O-MoOCl$_{3}$*-bearing amorphous Al$_{2}$O$_{3}$ surface with 7.2 OH per nm², made by O-H* + MoOCl$_{4}$ → O-MoOCl$_{3}$* + HCl, reaction MoOCl3* + H2 → MoHCl3(OH)*, 1.11 nm² surface unit cell, gas-phase pressure of 10 Pa by transition-state theory on ωB97M-V//r²SCAN+rVV10 (remark: not checked against measurements; one patch of a glass that a learned potential made; the slab has a lower form; with estimated vibrations) → log10 of the first-order rate constant for reaction of the adsorbed species, in s⁻¹, at 250 °C -8.3
bare (111) face of copper, reaction [CH3S]* + Ru(EtCp)2 → EtCp* + [CH3S]Ru(EtCp)* (Ru(EtCp)2 = bis(ethylcyclopentadienyl)ruthenium) at a full inhibitor layer of methanethiol (bound by MeSH → CH3S* + ½ H2; 6.1 per nm²), 1.48 nm² surface unit cell, gas-phase pressure of 10 Pa by transition-state theory on rev-vdW-DF2//r²SCAN+rVV10 (remark: not checked against measurements; a lower path may exist; from a constrained structure, not a true saddle; with estimated vibrations) → log10 of the first-order rate constant for reaction of the adsorbed species, in s⁻¹, at 250 °C -4.7
(0001)-oriented Ru with a (2×2) superstructure of hcp-bound O (one O per four surface Ru atoms), reaction Hf(NMe2)4 → Hf(NMe2)3* + NMe2* (Hf(NMe2)4 = tetrakis(dimethylamido)hafnium), 1.01 nm² surface unit cell, gas-phase pressure of 10 Pa by transition-state theory on rev-vdW-DF2//r²SCAN+rVV10 (remark: this method missed its lab check on sticking probabilities; crowded by its periodic images; the saddle may be that of another motion) → log10 of the first-order rate constant for reaction of the adsorbed species, in s⁻¹, at 250 °C 10.2
bare C54-TiSi2(001), reaction [C5H4N]* + Ru(tmm)(CO)3 → [C5H4N]Ru(tmm)(CO)2* + CO (Ru(tmm)(CO)3 = tricarbonyl(trimethylenemethane)ruthenium) at a full inhibitor layer of pyridine (bound by pyridine → C5H4N* + H*; 3.8 per nm²), less one molecule per cell,, 1.57 nm² cell, gas at 10 Pa by transition-state theory on rev-vdW-DF2//r²SCAN+rVV10 (remark: not checked against measurements; a structure isn't fully relaxed; an upper limit; from a constrained structure, not a true saddle; the slab has a lower form; the true top may be higher; with estimated vibrations) → log10 of the first-order rate constant for reaction of the adsorbed species, in s⁻¹, at 250 °C -12.4
NH$_{2}$/NH-terminated amorphous Si$_{3}$N$_{4}$ (4.3 NH$_{2}$/nm², 4.3 NH/nm²), reaction [C6H4N3]* + Ru(EtCp)2 → EtCp* + [C6H4N3]Ru(EtCp) (Ru(EtCp)2 = bis(ethylcyclopentadienyl)ruthenium) at a full inhibitor layer of benzotriazole (bound by benzotriazole + NH2* → C6H4N3* + NH3; 3.4 per nm²), less one molecule per cell,, 1.16 nm² surface unit cell, gas-phase pressure of 10 Pa by transition-state theory on optB88-vdW//r²SCAN+rVV10 (remark: not checked against measurements; from a constrained structure, not a true saddle; its edge-sharing tetrahedra may be unusually reactive; one patch of a glass that a learned potential made; the slab has a lower form; with estimated vibrations) → log10 of the first-order rate constant for reaction of the adsorbed species, in s⁻¹, at 250 °C -38.1
a-SiO$_{2}$ with an OH site density of 4.1 sites/nm², reaction O-[C4H12NSi]* + Ru(dmpd)2 → O-Ru(dmpd)* + [C4H12NSi]dmpd (Ru(dmpd)2 = bis(2,4-dimethylpentadienyl)ruthenium) at a full inhibitor layer of bis(dimethylamino)dimethylsilane (bound by SiMe2(NMe2)2 + H* → SiC4H12N* + C2H7N; 2.1 per nm²), less one molecule per cell,, 1.45 nm² surface unit cell, gas-phase pressure of 10 Pa by transition-state theory on ωB97M-V//r²SCAN+rVV10 (remark: not checked against measurements; from a constrained structure, not a true saddle; one patch of a glass that a learned potential made; the reference layer relaxed to a lower form; the slab has a lower form; with estimated vibrations) → log10 of the first-order rate constant for reaction of the adsorbed species, in s⁻¹, at 250 °C -30.5
bare TiN(100), reaction [C6H5N]H* + Ru(EtCp)(dmpd) → [C6H5N]Ru(EtCp)* + Hdmpd (Ru(EtCp)(dmpd) = (2,4-dimethylpentadienyl)(ethylcyclopentadienyl)ruthenium) at a full inhibitor layer of aniline (bound by aniline → C6H6N* + ½ H2; 4.5 per nm²), less one molecule per cell,, 1.78 nm² cell, gas at 10 Pa by transition-state theory on rev-vdW-DF2//r²SCAN+rVV10 (remark: not checked against measurements; from a constrained structure, not a true saddle; its electronic state is in doubt; with estimated vibrations) → log10 of the first-order rate constant for reaction of the adsorbed species, in s⁻¹, at 250 °C -32.8
bare (110) face of molybdenum, reaction [C5H4N]* + Ru(EtCp)2 → EtCp* + [C5H4N]Ru(EtCp)* (Ru(EtCp)2 = bis(ethylcyclopentadienyl)ruthenium) at a full inhibitor layer of pyridine (bound by pyridine → C5H4N* + ½ H2; 4.6 per nm²), less one molecule per cell,, 1.54 nm² surface unit cell, gas-phase pressure of 10 Pa by transition-state theory on optB88-vdW//r²SCAN+rVV10 (remark: not checked against measurements; from a constrained structure, not a true saddle; with estimated vibrations) → log10 of the first-order rate constant for reaction of the adsorbed species, in s⁻¹, at 250 °C -22.8
Si0.5Ge0.5(100), with OH on each dimer's Si and H on its Ge, on alternate sides of the row, reaction Ge-H* + BuSH → Ge-SBu* + H2 (BuSH = butanethiol), 1.22 nm² cell, gas at 10 Pa by transition-state theory on HSE06-D3(BJ)//r²SCAN+rVV10 (remark: r2SCAN+rVV10 missed its lab check on sticking probabilities; one random arrangement of the alloy; with estimated vibrations) → log10 of the first-order rate constant for reaction of the adsorbed species, in s⁻¹, at 250 °C -4.0
amorphous Si$_{2}$N$_{2}$O surface terminated with 1.7 NH$_{2}$, 3.4 OH and 3.4 NH groups per nm², reaction N-H* + Si3H8 → N-SiH(SiH3)2* + H2, 1.18 nm² surface unit cell, gas-phase pressure of 10 Pa by transition-state theory on HSE06-D3(BJ)//r²SCAN+rVV10 (remark: r2SCAN+rVV10 missed its lab check on sticking probabilities; its edge-sharing tetrahedra may be unusually reactive; one patch of a glass that a learned potential made; the slab has a lower form; with estimated vibrations) → log10 of the first-order rate constant for reaction of the adsorbed species, in s⁻¹, at 250 °C -3.8
m-ZrO$_{2}$($\bar{1}$11) hydroxylated with 4.5 bridging OH nm⁻², reaction O-[C3H9Si]* + Zr(NMe2)4 → O-Zr(NMe2)3* + [C3H9Si]NMe2 (Zr(NMe2)4 = tetrakis(dimethylamido)zirconium) at a full inhibitor layer of (dimethylamino)trimethylsilane (bound by SiMe3(NMe2) + H* → SiC3H9* + C2H7N; 3.0 per nm²), 1.33 nm² surface unit cell, gas-phase pressure of 10 Pa by transition-state theory on HSE06-D3(BJ)//r²SCAN+rVV10 (remark: not checked against measurements; a higher saddle may lie on the way; from a constrained structure, not a true saddle; with estimated vibrations) → log10 of the first-order rate constant for reaction of the adsorbed species, in s⁻¹, at 250 °C -27.8
amorphous WO$_{3}$ slab with a surface OH density of 4.1 per nm², modeling the native oxide on tungsten, reaction O-H* + MoO2Cl2 → O-MoOCl2(OH)*, 1.46 nm² surface unit cell, gas-phase pressure of 10 Pa by transition-state theory on rev-vdW-DF2//r²SCAN+rVV10 (remark: this method missed its lab check on sticking probabilities; one patch of a glass that a learned potential made; with estimated vibrations) → log10 of the first-order rate constant for reaction of the adsorbed species, in s⁻¹, at 250 °C 11.1
bare (110) face of tungsten, reaction Mo(CO)6 → Mo(CO)5* + CO* at a full inhibitor layer of methanethiol (bound by MeSH → CH3S* + ½ H2; 8.1 per nm²), 1.48 nm² surface unit cell, gas-phase pressure of 10 Pa by transition-state theory on rev-vdW-DF2//r²SCAN+rVV10 (remark: not checked against measurements; a higher saddle may lie on the way; from a constrained structure, not a true saddle; other bonds change too; the inhibitors move aside, over an unknown barrier; the top may be a constrained point on the way into the layer; with estimated vibrations) → log10 of the first-order rate constant for reaction of the adsorbed species, in s⁻¹, at 250 °C -20.6
a-TiO$_{2}$ with an OH site density of 4.1 sites/nm², reaction [C5H6N]* + Ru(tmm)(CO)3 → [C5H6N]Ru(tmm)(CO)2* + CO (Ru(tmm)(CO)3 = tricarbonyl(trimethylenemethane)ruthenium) at a full inhibitor layer of pyridine (bound by pyridine + H* → C5H6N*; 1.4 per nm²), less one molecule per cell,, 1.46 nm² surface unit cell, gas-phase pressure of 10 Pa by transition-state theory on rev-vdW-DF2//r²SCAN+rVV10 (remark: not checked against measurements; an unconfirmed saddle; one patch of a glass that a learned potential made; with estimated vibrations) → log10 of the first-order rate constant for reaction of the adsorbed species, in s⁻¹, at 250 °C -6.7
bare (0001) face of cobalt, reaction Hf(NMe2)4 → Hf(NMe2)3* + NMe2* (Hf(NMe2)4 = tetrakis(dimethylamido)hafnium) at a full inhibitor layer of (dimethylamino)trimethylsilane (bound by SiMe3(NMe2) → SiC5H14N* + ½ H2; 2.0 per nm²), 1.47 nm² surface unit cell, gas-phase pressure of 10 Pa by transition-state theory on optB88-vdW//r²SCAN+rVV10 (remark: not checked against measurements; a structure isn't fully relaxed; from a constrained structure, not a true saddle; the inhibitors move aside, over an unknown barrier; with estimated vibrations) → log10 of the first-order rate constant for reaction of the adsorbed species, in s⁻¹, at 250 °C -12.5
amorphous HfO2 with 6.7 OH per nm², reaction Hf(NMe2)4 → HfC8H24N4(H)* (in which the surface's O-H bond parts, with what it took from the surface in brackets; Hf(NMe2)4 = tetrakis(dimethylamido)hafnium) at a full inhibitor layer of methoxytrimethylsilane (bound by SiMe3(OMe) + H* → SiC3H9* + CH4O; 2.5 per nm²), less one molecule per cell,, 1.19 nm² cell, gas at 10 Pa by transition-state theory on rev-vdW-DF2//r²SCAN+rVV10 (remark: not checked against measurements; from a constrained structure, not a true saddle; one patch of a glass that a learned potential made; with estimated vibrations) → log10 of the first-order rate constant for reaction of the adsorbed species, in s⁻¹, at 250 °C 5.7
a-Ta$_{2}$O$_{5}$ with an OH site density of 4.7 sites/nm², reaction HfI4 → HfI3* + I*, 1.27 nm² surface unit cell, gas-phase pressure of 10 Pa by transition-state theory on optB88-vdW//r²SCAN+rVV10 (remark: r2SCAN+rVV10 missed its lab check on sticking probabilities; a lower path may exist; includes a surface proton's move; one patch of a glass that a learned potential made; the saddle covers only part of the step; the slab has a lower form; with estimated vibrations) → log10 of the first-order rate constant for reaction of the adsorbed species, in s⁻¹, at 250 °C 3.0
Si(100)-(2×1) with H-Si-Si-H surface dimers (one H per dimer atom), reaction Si-H* + SiH3Cl → Si-SiH3* + HCl, 1.18 nm² surface unit cell, gas-phase pressure of 10 Pa by transition-state theory on ωB97M-V//r²SCAN+rVV10 (remark: r2SCAN+rVV10 missed its lab check on sticking probabilities; with estimated vibrations) → log10 of the first-order rate constant for reaction of the adsorbed species, in s⁻¹, at 250 °C -6.0